- rutile stannic oxide in P4_2/mnm, Zn(Sn)-Ta(Sn) complex, charge 0, spin 1/2, about Cs symmetry, nucleus: Zn with 5 O at 2.01 to 2.27 Å, part of the defect, 2.27 Å from the atom with the most spin: PBEsol on HSE06 geometries eQV_zz/h (⁶⁷Zn) 15.8 MHz, spin-up minus spin-down electron count in the atom's Voronoi cell -0.004 electrons
- wurtzite ZnO in P63mc, Li on Zn's site next to S on O's site, charge 0, spin 1/2, about Cs symmetry, nucleus: Zn with 3 O at 1.94 to 1.95 Å and 1 S at 2.28 Å, 2.28 Å from the atom with the most spin, mean of 2 alike: PBEsol on HSE06 geometries (remark: this charge is never the stable one) eQV_zz/h (⁶⁷Zn) 13.2 MHz, spin-up minus spin-down electron count in the atom's Voronoi cell 0.015 electrons